Simulation summary

r2SCAN gives Y diffusion along the (10-12)[1-210] symmetric tilt grain boundary in hcp Ru (remark: this method missed its lab check) a relative energy of substitutional Y, referenced to the most stable Y state there of 0.00 eV and an excess energy of the Y_Ru–V_Ru defect complex over the most favorable Y state there of 0.88 eV.